Computed values

strained cells' levels (r2SCAN, without spin-orbit coupling) predicts that In4S3 in Pnnm (temperature: 600, bands: hse06, carriers: holes, doping: 19) has a holes' deformation potential of 2.6 eV.
r2SCAN predicts that the (111) surface of Ca2MoO5 in C2 has a surface energy of 0.77 J/m².
PBE0 predicts that Sr2Br3F13 in No. 2 has a formation energy of -1.91 eV per atom.
AMSET without the carriers' screening of phonons (r2SCAN's bands fitted to HSE06's, with spin-orbit coupling) predicts that ordered Mg0.125Cd0.875Te2 in No. 2 (temperature: 900, bands: hse06, carriers: electrons, doping: 19) has a Seebeck coefficient with 10¹⁹ electrons per cm³ at 900 K by AMSET of -464 μV/K, a peak power factor with electrons at 900 K by AMSET of 13.6 μW/(cm K²), a peak power factor with electrons at 900 K by AMSET along the best axis of 15.4 μW/(cm K²), a ratio of the best axis's peak power factor with electrons at 900 K by AMSET to the worst axis's at that doping of 1.2 and a peak figure of merit with electrons at 900 K for an assumed lattice of 0.97.
r2SCAN+rVV10 gives VReS4 in No. 51 a density of 5.84 g/cm³, an energy above competing phases of -50 meV/atom and a cohesive energy of 5.12 eV/atom.
HSE06 gives GaAlH4S2BrCl5 in No. 1 a computed band gap of 5.30 eV.
r2SCAN+rVV10 gives InSb2S4Cl in No. 12 (remark: without LO-TO splitting) a highest zone-center phonon frequency of 306 cm⁻¹.
r2SCAN predicts that the (210) surface of NaAl4Mo3Re4O27 in No. 26 has a work function of 5.01 eV.